Computed values

With HSE06, we obtain for Sr4ZnCdSn4O2S12 (space group P-4) a volume of 25.7 Å³ per atom. Calculations on Sc5AsS4 (space group Immm) with PBEsol yield a volume of 17.6 Å³ per atom. Calculations on Mo4W5 (space group C2/m) with SOGGA11 yield a density of states within about 0.2 eV of the Fermi level of 0.542 states/eV per atom. With HSE06, we obtain for MgLa2 (space group I4/mmm) (at 4.5 GPa) a density of states within about 0.2 eV of the Fermi level of 0.758 states/eV per atom and a mean Fermi velocity of 5.586 10⁵ m/s. With EAM (force field), we obtain for WPd4 (space group R-3m) a shear modulus (Hill average) of 38.86 GPa, a Young's modulus (Hill average) of 108.2 GPa, an elastic constant C11 of 232.8 GPa, an elastic constant C12 of 138.9 GPa, an elastic constant C13 of 122.1 GPa and an elastic constant C33 of 266.5 GPa. With PBEsol, we obtain for MgLa4Ag2Zn (space group R-3m) (+1% axial strain in the [0001] direction) a density of states within about 0.2 eV of the Fermi level of 1.131 states/eV per atom, an energy relative to the unstrained cell of 0.597 meV/atom and a uniaxial stress, positive in tension of 0.697 GPa. Calculations on C2MgN2Se2 (space group P21/c) with rVV10 yield a volume of 19.7 Å³ per atom. With LDA, we obtain for Ba2IrAu (space group R3m) (+1.2% isotropic strain within the (0001) plane) a calculated band gap of 0.00 eV. Calculations on HfVO4 (space group I-4m2) with LDA yield a calculated band gap of 0.00 eV. With PET-OMat-S (machine-learned potential), we obtain for FeCu2Al4 (space group R-3m) (R-3m order with 50% unlike pairs) a shear modulus (Hill average) of 47.83 GPa, a Young's modulus (Hill average) of 125.6 GPa, an elastic constant C11 of 202.8 GPa, an elastic constant C12 of 95.57 GPa, an elastic constant C13 of 56.42 GPa and an elastic constant C33 of 189.8 GPa. Calculations on ScNbCoSi2 (space group C2/m) with PET-OMat-S (machine-learned potential) (remark: without LO-TO splitting) yield a highest zone-center phonon of 449 cm⁻¹. With MACE-MPA-0 (machine-learned potential), we obtain for Pd3Ni3Cd2 (space group Pmmm) a volume of 14.9 Å³ per atom.